Computed values

r2SCAN predicts that Sc2Ni2BiSb (Pm) has an atomic volume of 19.3 Å^3/atom.

r2SCAN predicts that V6IrPd (Pm-3) has an atomic volume of 13.5 Å^3/atom.